Computed values

When neutral N in an interstitial position in La-Sc-Sn compound La3ScSn12 (space group P4/mmm) (32-atom supercell) is calculated with BEEF-vdW (remark: doubtful), the average DOS within approximately ±0.4 eV of the Fermi level is 0.560 states/eV per atom.